GFN1-xTB (tight binding) run on Zr2SeS3, sheet (remark: doubtful: the cell and its end members may not have kept one structure) finished: energy of mixing from ZrS2 and ZrSe2 as such sheets = -15.77 meV/atom